Computed values

hafnium metal (P6₃/mmc, #194), stretched along [2-1-10], otherwise unconstrained
functional: DFT-r2SCAN
bond length d of the most stretched Hf–Hf pair at a tensile strain of 7.5%: 3.434 angstrom
bond length d of the most stretched Hf–Hf pair at a tensile strain of 8.1%: 3.453 angstrom
bond length d of the most stretched Hf–Hf pair at a tensile strain of 8.8%: 3.474 angstrom
bond length d of the most stretched Hf–Hf pair at a tensile strain of 10%: 3.513 angstrom